Calculated properties

Q: What does RPBE give for Cr2CoGa in No. 225 (under 1.5 GPa pressure)?
A: The near-Fermi-level density of states (DOS, window half-width ≈ 0.2 eV) is 1.184 states/eV per atom, the mean magnitude of the group velocity on the Fermi surface is 1.772 10⁵ m/s, the near-EF spin polarization is 63.29 % and the maximum local spin moment is 2.342 μB.

Task: estimate the PBE+U result for Sr3VMn2O9 in No. 166.
Answer: total magnetic moment per atom 0.47 Bohr magnetons per atom

Q: What does SevenNet-0 (machine-learned potential) give for MnFeCo3Ni3 in No. 115?
A: The arithmetic mean of the Voigt and Reuss shear moduli is 47.86 GPa, the E_Hill is 127.4 GPa, the second-order elastic constant C11 is 178.5 GPa, the second-order elastic constant C12 is 113.3 GPa, the second-order elastic constant C13 is 106.0 GPa and the second-order elastic constant C33 is 139.2 GPa.

Task: estimate the r2SCAN result for TiTaRe2 in Pmmm (+2% biaxial strain in the (010) plane, other dimensions held).
Answer: near-Fermi-level density of states (DOS, window half-width ≈ 0.2 eV) 0.482 states/eV per atom